According to r2SCAN+rVV10, bis(ethylcyclopentadienyl)ruthenium adsorbed on a full inhibitor layer of butanoic acid (bound by nPrCOOH + OH* → C4H7O2* + H2O; 3.4 per nm²) on a-SiO2 (4.1 OH/nm²) (surface cell area 1.45 nm²) (remark: one patch of a glass that a learned potential made; the slab has a lower form) has a shortest distance from the molecule's H to the surface's O of 2.49 Å, a height of the precursor's Ru above the undisturbed layer's top heavy atom of -0.2 Å and a net Bader charge of the adsorbed molecule of 0.02 e.